Simulation summary

cubic RuAuZnSn [F-43m] by HSE06 -> E_f 0.1 eV atom⁻¹
orthorhombic ZrVNb2N4 [Pmm2] by WC (remark: doubtful: it includes the strain energy of another functional's geometry) -> E_f -1.4 eV atom⁻¹
FeMn4Ge3 [P4/mmm] by HSE06 (remark: doubtful) -> E_f 0.1 eV atom⁻¹
tetragonal W2NbRu2Cu [P4mm] by PBEsol -> E_f 0.1 eV atom⁻¹
tetragonal Ca4PTe2Cl [I4/mmm] by r²SCAN -> E_f -1.9 eV atom⁻¹
KCdSb [P63/mmc] by PBEsol -> E_f -0.4 eV atom⁻¹
cubic CaAgBi [F-43m] by r²SCAN -> E_f -0.6 eV atom⁻¹
rhombohedral NaInS2 [R-3m] by HSE06 (remark: doubtful: it includes the strain energy of another functional's geometry) -> E_f -1.0 eV atom⁻¹